Simulation summary

Compound & System & Theory & WF [eV] \\
\hline
SrAg2GaSi & (100) film, about 9 Å thick (on the ordered crystal's own axes) & GGA-PBEsol & 3.56 \\
Sc2ZrN3 & (001) film, about 10 Å thick ({110} on the underlying cubic axes), with In for the outermost Sc & GGA-PBEsol & 4.53 \\